{"formula": "CsSnBi", "sg": "P-6m2", "xc": "r2SCAN+rVV10", "total magnetic moment per atom [μB per atom]": 0.00}
{"formula": "Li2MgBr4", "sg": "I-42m", "xc": "r2SCAN+rVV10", "ε(0)": 4.4}